Calculated properties

## hydroxylated (-111) surface of monoclinic ZrO2 with 4.5 bridging OH groups per nm², surface Zr atom (bonded to 7 O; 1.6 Å below the adsorbate-free surface's top heavy atom) beside reacted H2O2 (split into HO2 (on Zr) and H (on O)), at a coverage of 0.75/nm²
HSE06 ΔSCF on r2SCAN+rVV10 geometries results
remark: its lab check passed, but had no case like this; other products may be lower; less sure for a transition metal in a compound
core-level Zr 3d5/2 binding-energy shift (relative to the substrate's own line): -0.20 eV